Computed values

With scalar-relativistic r2SCAN, we obtain for the ruthenium–rhenium neutral-atom pair in isolation (lowest electronic state found, the interaction energy over the bare nuclei's repulsion) (remark: not checked against measurements) a V(r)/[Z₁Z₂e²/(4πε₀r)] at a separation of 0.35 Å of 0.0806, a V(r)/[Z₁Z₂e²/(4πε₀r)] at a separation of 0.4 Å of 0.0630, a V(r)/[Z₁Z₂e²/(4πε₀r)] at a separation of 0.45 Å of 0.0493, a V(r)/[Z₁Z₂e²/(4πε₀r)] at a separation of 0.5 Å of 0.0386, a V(r)/[Z₁Z₂e²/(4πε₀r)] at a separation of 0.6 Å of 0.0248 and a V(r)/[Z₁Z₂e²/(4πε₀r)] at a separation of 0.7 Å of 0.0165.
Calculations on cubic MgCu4In in F-43m, #216 (r2SCAN structure) with r2SCAN+SOC + Boltzmann transport with a constant mean free path (remark: not checked against measurements) yield an orbital contribution to the transverse MR ratio (3-axis avg., B·λ = 100 T·nm) of 1.6 %, an orbital contribution to the transverse MR ratio (3-axis avg., B·λ = 1000 T·nm) of 45 %, an orbital magnetoresistance with field parallel to current (average of three axes, B times mean free path = 100 T nm) of 0.89 % and an orbital magnetoresistance with field parallel to current (average of three axes, B times mean free path = 1000 T nm) of 22 %.
Calculations on an O atom (bonded to 3 In and 1 Ga; 3.81 Å from the defect) at an O vacancy (charge +2; the missing O was bonded to 4 In; nearest metals In at 2.0 Å, In at 2.2 Å, In at 2.3 Å, In at 3.0 Å and Ga at 3.2 Å) in a-InGaO (In:Ga = 3:1) with HSE06 on r2SCAN geometries (remark: such values missed their lab check; a learned potential made the glass) yield an oxygen-17 quadrupolar coupling C_Q of 1.70 MHz.
Calculations on H substituting for N in gallium nitride (neutral, H relaxed off the site, like an interstitial beside a vacancy) with HSE06 (remark: from a small supercell, whose images affect the defect strongly) yield a H–Ga distance (4th nearest Ga among the neighbors of H and of its original site) of 2.76 Å and a stretching constant k(H–Ga) for the 4th nearest Ga among atoms neighboring H or its starting site of 0.4 eV/Å².
With HSE06 ΔSCF on r2SCAN geometries, we obtain for an O atom (neighbours Zn at 1.85 Å (which has 3 O), In at 2.03 Å (4 O), In at 2.22 Å (6 O); 3.19 Å from the defect) at an O vacancy (charge +2; the missing O was bonded to 2 In and 1 Zn; nearest metals Zn at 2.0 Å, In at 2.0 Å, In at 2.6 Å, Ga at 3.1 Å and Ga at 3.2 Å) in InGaZnO4 quenched into the amorphous state at 270 K ps⁻¹ (remark: not checked against measurements; a learned potential made the glass; without the cell's charged background, about 0.2 eV higher per unit of positive charge) a ΔBE(O 1s) relative to the O mean in the defect-free film of 0.08 eV.
With LAK, we obtain for an interstitial H atom in a stack of amorphous Al2O3 between two Mo(110) electrodes, with 6.2 excess O atoms per nm² (6.8 Å from the electrode's outer plane at interface 1, in the amorphous Al2O3, 8.9×10¹³ per cm²) (remark: one site in one model) a defect charge state q at the Fermi level of the electrode of -1 e, a defect-induced gain in Bader electrons of the electrode of -0.47 and an atoms-in-molecules (AIM) net charge on the hydrogen atom of -0.77 e.
With PBEsol, we obtain for anatase TiO2 with 1 Si for Ti in 8 formula units (stress-free) (remark: the same calculation in r2SCAN+rVV10 missed its lab check; these methods wrongly put other TiO2 phases below rutile) an energy with the rutile phase taken as zero of -50.8 meV per formula unit.
Calculations on the reaction CH3(g) + H* → CH4(g) (abstraction by a radical) at a surface Si atom on 4H-SiC(0001):H (0.98 nm² cell) with r2SCAN+rVV10 (remark: not checked against measurements) yield a reactant adsorption energy (negative if bound) of -0.08 eV, an E(separated products) − E(separated reactants) of -0.76 eV, a reaction energy excluding product desorption (separated reactants to adsorbed products) of -0.85 eV and an energy of desorption of the gaseous product of 0.09 eV.
Calculations on the gas-phase dissociative ionization e⁻ + InMe2(OPh) → InMe2 + OPh⁺ + 2 e⁻ with B2GP-PLYP-D3(BJ)//ωB97X-D3(BJ) (remark: not checked against measurements) yield an Eth (thermochemical, 0 K) of 11.49 eV.
Calculations on [Ge(C6H4O2)(OH)4]²⁻(aq) (octahedral, singlet, ligand bound by 2 phenolic O; ligand, in any protonation state: catecholate) with B3LYP-D4/C-PCM with no outer waters yield a bond length from Ge to the ligand's phenolic O of 1.967 Å, a shortest germanium–hydroxide bond length of 1.892 Å and a longest Ge–OH bond of 1.907 Å.
With HSE06 at r2SCAN's lattice, we obtain for a substitutional Mg dopant in silicon (charge -1, C3v but nearly Td symmetry) an average Mg–Si bond length (3 bonds of the defect Mg, 64-site supercell, single k-point) of 2.495 Å.
Calculations on the reaction Al(C2H5)2(Cp)* → Al(C2H5)2* + (Cp)* on Al-terminated RuAl(100) with r2SCAN+rVV10//rev-vdW-DF2 (remark: this method puts whole depositions too far uphill) yield a reaction energy with each species adsorbed separately of 0.16 eV.
Calculations on Cu(CH3CH(CH3)NC(CH3)NC(CH3)CH3)* on Cu(111) with rev-vdW-DF2 yield a minimum Cu(ads)-Cu(surf) bond distance of 2.42 Å, a max. C-C bond length (adsorbate) of 1.53 Å, a longest intra-adsorbate C-N bond length of 1.48 Å and a Cu–N bond length in the adsorbate of 1.94 Å.
With r2SCAN on r2SCAN+rVV10 geometries, we obtain for a C atom (in C13H17HfO; bonded to 3 H and C; C-C 1.49 Å) of the adsorbed product of the step O-H* + Hf(MeCp)2Me(OMe) → O-Hf(MeCp)2(OMe)* + CH4 on hydroxylated (0001) surface of α-Al2O3 with a bridging OH density of 15.3 nm⁻² (coverage 0.73 per nm²) (remark: the product may have lower forms) a ground-state QTAIM charge of C of 0.04 e, a Bader charge on C in the core-hole state, including the charge of the hole of -1.11 e and an adsorbate's uptake of Bader electrons in response to core ionisation (overstates the charge transfer) of 0.11.
Calculations on Co(CH3N(CH3)CH2CHN(CH3)CH3)Cl adsorbed on Co(0001) with optB88-vdW//rev-vdW-DF2 (remark: the same calculation in rev-vdW-DF2 missed its lab check) yield an energy of formation from Co(s), CH4(g), NH3(g), HCl(g) and H2(g) of 3.97 eV.
Calculations on the gas-phase reaction SbBr3 + NH3 → SbBr2(NH2) + HBr with PBE0-D3(BJ)//ωB97M-V (remark: not checked against measurements; the saddle lies below the separated products; the barrier from the reactants' complex may be much higher) yield a single-step enthalpy barrier at 298 K from separated reactants of 48.0 kJ/mol.
With r2SCAN-D4//ωB97X-D3(BJ), we obtain for the gas-phase dissociative ionization e⁻ + Ti(iPr)Cl3 → TiCl3⁺ + iPr + 2 e⁻ (remark: not checked against measurements) an Eth (thermochemical, 0 K) of 10.71 eV.
Calculations on P_Mo at the 71° mixed 1/2⟨111⟩ dislocation in cubic molybdenum in Im-3m, #229 (Burgers vector 1/2⟨111⟩, line along ⟨111⟩, glide plane (110), one defect per 8.1 Å of line) with RPBE on PBEsol geometries (remark: the same calculation in r2SCAN missed its lab check in other metals) yield a dislocation binding energy Eb (Eb > 0 means attraction) of 1.63 eV.
Calculations on the gas-phase dissociative electron attachment e⁻ + 2-C4F8 → CF3CFCF + CF3⁻ (parent molecule: (E)-octafluoro-2-butene) with r2SCAN-D4//ωB97X-D3(BJ) (remark: not checked against measurements) yield an Eth (thermochemical, 0 K) of 2.58 eV.
With LDA on r2SCAN+rVV10 geometries, we obtain for the 180° polarization domain wall on the (010) plane of orthorhombic ZrO2 (space group No. 29, Pca2_1) (with the tetragonal pattern reversed and the polar layers in register, which is locally Pbca, strained across the polar axis by 0% along a and -1.5% along b) (remark: not checked against measurements) a σDW of -43.2 mJ/m² and an areal energy barrier for the whole domain wall to move by one step, oxygen not leaving its cation tetrahedron of 465.3 mJ/m².
With transition-state theory on rev-vdW-DF2//r2SCAN+rVV10, we obtain for tricarbonyl(2,3-dimethylbutadiene)ruthenium adsorbed on a full inhibitor layer of (dimethylamino)trimethylsilane (bound by SiMe3(NMe2) + H* → SiC3H9* + C2H7N; 2.8 per nm²), less one molecule per cell, on a-SiO2 with a surface OH coverage of 4.1 per nm² (1.45 nm² cell, gas at 10 Pa) (remark: not checked against measurements; one patch of a glass that a learned potential made; the slab has a lower form; with estimated vibrations) a log10 of the equilibrium site occupancy (fraction of sites) by the intact molecule at 250 °C, neglecting reactions of -9.9.
With HSE06, we obtain for N substituting for O in orthorhombic hafnium oxide in Pca21, #29 (charge 0, spin 1/2, on the O site with 3 Hf at a mean 2.10 Å, about C1 symmetry, nucleus: N with 3 Hf at 2.10 to 2.18 Å, part of the defect and with the most spin) (remark: the electron may be partly the host's own) a p-orbital spin population in the atom's PAW sphere of 0.521 electrons.
Calculations on Ta-doped Σ5 (310)[001] symmetric tilt grain boundary in fcc Rh (1.09 solute atoms per nm²) with PBEsol (remark: the same calculation in r2SCAN missed its lab check) yield a lowest segregation energy E_seg,min with respect to the most stable solute site in bulk Rh (negative if bound) of -0.22 eV.
With ωB97M-V//ωB97X-D3(BJ), we obtain for the gas-phase dissociation MnBr → Mn + Br (remark: not checked against measurements; includes a large, rough spin-orbit shift) a dissociation energy at 0 K of 2.67 eV.
Calculations on a SiH overlayer on the Si-terminated (011) face of IrSi (b < a < c axis setting) (1.57 nm² cell) with rev-vdW-DF2 (remark: not checked against measurements) yield an average formation energy per adsorbed species at 0.6 per square nanometre, relative to SiH4 and H2 in the gas phase of -0.96 eV, an average formation energy per adsorbed species at 2.5 per square nanometre, relative to SiH4 and H2 in the gas phase of -1.27 eV, an average formation energy per adsorbed species at 5.7 per square nanometre, relative to SiH4 and H2 in the gas phase of -1.10 eV, an average formation energy per adsorbed species at 6.4 per square nanometre, relative to SiH4 and H2 in the gas phase of -1.02 eV, an average formation energy per adsorbed species at 7.6 per square nanometre, relative to SiH4 and H2 in the gas phase of -0.88 eV and an average formation energy per adsorbed species at 12.7 per square nanometre, relative to SiH4 and H2 in the gas phase of -0.48 eV.
With ωB97X-D3(BJ), we obtain for gaseous CH3Br⁺ (doublet, cation of: bromomethane) a vibrational zero-point energy of 0.946 eV, a lowest harmonic wavenumber ν̃_min of 540 1/cm and a highest harmonic vibrational frequency of 3157 1/cm.
Calculations on CH3N adsorbed on Ti5Si3(0001) exposing both Si and Ti atoms with optB88-vdW//rev-vdW-DF2 (remark: the same calculation in rev-vdW-DF2 missed its lab check; the program warned about an electronic state) yield a formation energy E_f with respect to gaseous CH4, NH3 and H2 of -1.37 eV.
With HISS, we obtain for interstitial O in amorphous In2O3 (at a site where it rests at charge 0 as a peroxide ion, with O bonded to In at 2.12 Å, In at 2.20 Å, and O bonded to In at 2.17 Å, In at 2.21 Å, Fermi level at the conduction band minimum, against ½O2) (remark: a learned potential made the glass; not checked against measurements, and a related check on crystals missed; a single hole may be bound too weakly; one site in one model) an E^f (q = -1) of 0.87 eV.
Calculations on AlCl3 adsorbed on the clean In0.5Ga0.5As(110) surface (coverage 0.69 per nm², intact) with ωB97M-V//r2SCAN+rVV10 (remark: the same calculation in r2SCAN+rVV10 missed its lab check; the alloy is an ordered stand-in; counts from the monomer, though the vapour can be largely dimers) yield an Ead (negative values indicate attraction to the surface) of -2.23 eV.
Calculations on the reaction GeH4(g) → GeH3* + H* (dissociative adsorption) at the two atoms of one dimer (bare Si and bare Si) on clean Si0.5Ge0.5(001) 2x1 (2.46 nm² cell) with HSE06-D3(BJ)//r2SCAN+rVV10 (remark: r2SCAN+rVV10 missed its lab check on barriers; one random arrangement of the alloy) yield an activation barrier from the adsorbed state of 0.33 eV, an ETS relative to separated reactants of -0.12 eV and an Ea,rev of 2.25 eV.
With HSE06, we obtain for an O atom (bonded to 3 Al at 1.79 to 1.80 Å; 5.2 Å into the amorphous Al2O3 from the interface) in a stack of a-Al2O3 on ZnO(11-20) (remark: one small model of the interface) a ground-state O partial charge from intrinsic atomic orbitals of -0.89 e.
With ωB97M(2)//PBE0-D3(BJ), we obtain for the gas-phase reaction B(nBu)Cl2 → BHCl2 + C4H8 (C4H8: 1-butene) (remark: the same calculation in ωB97M-V missed its lab check) an enthalpy of activation at 298 K (one step) of 156.8 kJ/mol.